## cubic Y2O3 in Ia-3, cubic, pair made of F substituting for O and an Y vacancy, charge -1, spin 1/2, on the Y site with 6 O at a mean 2.28 Å, about C1 symmetry, nucleus: F with 3 Y at 2.26 to 2.41 Å, part of the defect, 5.05 Å from the atom with the most spin
r2SCAN on HSE06 geometries results
remark: this charge is never the stable one; in a test radical the isotropic part was over 25% off the all-electron value
isotropic ¹⁹F hyperfine coupling a: 0.13 MHz
axial ¹⁹F hyperfine coupling b (A∥ = a + 2b): 0.50 MHz

## HfSiO4 in I41/amd, tetragonal, pair made of F substituting for O and P substituting for Si, charge +1, spin 1/2, about Cs symmetry, nucleus: F with 2 Hf at 2.08 to 2.22 Å and 1 O at 2.38 Å, part of the defect, 2.62 Å from the atom with the most spin
r2SCAN on HSE06 geometries results
remark: this charge is never the stable one; in a test radical the isotropic part was over 25% off the all-electron value
isotropic ¹⁹F hyperfine coupling a: 0.58 MHz
axial ¹⁹F hyperfine coupling b (A∥ = a + 2b): 2.07 MHz

## zircon (ZrSiO4), pair made of F substituting for O and interstitial H, charge +1, spin 1/2, about C1 symmetry, nucleus: F with 1 Si at 1.66 Å and 2 Zr at 2.35 to 2.54 Å, part of the defect, 2.35 Å from the atom with the most spin
r2SCAN on HSE06 geometries results
remark: this charge is never the stable one; in a test radical the isotropic part was over 25% off the all-electron value
isotropic ¹⁹F hyperfine coupling a: 28.9 MHz
axial ¹⁹F hyperfine coupling b (A∥ = a + 2b): 12.7 MHz

## diamond-cubic Ge in Fd-3m, vacancy of Ge next to interstitial F, at the measured lattice, charge 0, spin 1/2, about Cs symmetry, nucleus: F with 1 Ge at 1.81 Å, part of the defect, 2.8 Å from the atom with the most spin
r2SCAN on HSE06 geometries results
remark: sensitive to the k-mesh; in a test radical the isotropic part was over 25% off the all-electron value
isotropic ¹⁹F hyperfine coupling a: 159 MHz
axial ¹⁹F hyperfine coupling b (A∥ = a + 2b): 35.3 MHz